Computed values

β-Ga<sub>2</sub>O<sub>3</sub> (010) surface without adsorbates, surface Ga atom (bonded to 3 O, and to As of the adsorbate; level with the adsorbate-free surface's top heavy atom; one of 2 alike) beside reacted AsH3 (split into AsH2 (on Ga) and H (on O)), coverage = 0.73/nm2 by r²SCAN ΔSCF on r²SCAN+rVV10 geometries (remark: its lab check passed, but had no case like this; the surface is metastable, as it has a lower form; other products may be lower) => Ga 2p3/2 chemical shift referenced to the substrate's own Ga 2p3/2 line -0.25 eV, Ga 2p3/2 XPS shift due to initial-state effects, measured from the substrate's own peak 0.06 eV, core-hole screening contribution to the Ga 2p3/2 BE shift relative to the substrate signal -0.31 eV